intermetallic Zr6WPt (I4/mmm, no. 139), under 4.5 GPa pressure; PET-OMAD-S (machine-learned potential) (remark: without LO-TO splitting); highest phonon wavenumber at q = 0 (without LO–TO splitting) 202 1/cm
calcium silver gallium germanide CaAgGa2Ge (I4mm, no. 107); GGA-PBEsol (remark: without LO-TO splitting); highest phonon wavenumber at q = 0 (without LO–TO splitting) 226 1/cm
CaAl2SnO6 (R3); SevenNet-0 (machine-learned potential) (remark: without LO-TO splitting); highest phonon wavenumber at q = 0 (without LO–TO splitting) 687 1/cm
WRu3Si4 (R3), +0.75% shear strain between [11-20] and [1-100]; r²SCAN (remark: without LO-TO splitting); highest phonon wavenumber at q = 0 (without LO–TO splitting) 436 1/cm